Calculated properties

[DFT (PBEsol)] Bi2O3 (R-3c), (0001) surface, 4.6 Å film: electron affinity = 2.75 eV